{"formula": "η-Ni₃Ti", "case": "(0001) surface plane, film 6.2 angstroms in thickness", "xc": "PBE", "surface energy per unit area [J m⁻²]": 2.15}
{"formula": "rhombohedral CSi₃", "sg": "R3m, #160", "xc": "PBEsol", "D(E) averaged from about 0.2 eV below to about 0.2 eV above E_F [states/eV per atom]": 0.224, "average band velocity magnitude at E_F [10⁵ m/s]": 8.080}